Simulation summary

## MoAl2 (space group Fm-3m), at the lattice parameters of Al2Cu
PET-OMat-S (machine-learned potential) results
lowest zone-centre optic mode frequency (negative when imaginary): 319.7 1/cm

## Ga2AgAs2 (space group Cmmm)
PET-OMat-S (machine-learned potential) results
lowest zone-centre optic mode frequency (negative when imaginary): -42.41 1/cm

## Pb2SbTaO6 (space group P4/mmm)
MACE-MPA-0 (machine-learned potential) results
lowest zone-centre optic mode frequency (negative when imaginary): -173.6 1/cm

## Ge3Sc2Se3Te3 (space group C2/m)
SevenNet-l3i5 (machine-learned potential) results
lowest zone-centre optic mode frequency (negative when imaginary): -89.18 1/cm

## rutile-type vanadium(II) fluoride
RPBE results
lowest zone-centre optic mode frequency (negative when imaginary): 71.71 1/cm

## SnSi5 (space group P3m1)
SevenNet-l3i5 (machine-learned potential) results
lowest zone-centre optic mode frequency (negative when imaginary): 75.69 1/cm

## In2TeSe, 2D slab
GGA-PBE results
lowest zone-centre optic mode frequency (negative when imaginary): 34.52 1/cm

## ZnCdO2 (space group R3m), at 2 gigapascals
GGA-PBEsol results
lowest zone-centre optic mode frequency (negative when imaginary): 56.33 1/cm